Computed values

Compound  Space group  System  Method  Remark  Result  experiment
TiS2  I41/amd  Sb substituting for Ti, 1 in 8  GFN1-xTB (tight binding)  -  computed width of the largest electronic gap close to EF 0.254 eV; computed energy gap between occupied and unoccupied states 0.000 eV  undoped TiS2 (C6 (CdI2 type), P-3m1): optical gap 0.7 eV (298 K, near-stoichiometric, slightly Ti-rich)
Cd1 Hg2 Te6 Zn3  Cm  neutral Zn vacancy (V_{Zn}) (site 1 of 3), supercell of 36 atoms  HSE06 hybrid DFT  -  computed width of the largest electronic gap close to EF 1.218 eV; computed energy gap between occupied and unoccupied states 0.000 eV  -
As2 Pt1 Si3  P1  -  r2SCAN meta-GGA  -  computed width of the largest electronic gap close to EF 0.506 eV; computed energy gap between occupied and unoccupied states 0.506 eV  -
Br4 Fe1 Na2  Cmmm  Te-for-Br substitution (Te_{Br}) (4-fold site), 1/16 substitution  M11  doubtful  computed width of the largest electronic gap close to EF 5.922 eV  -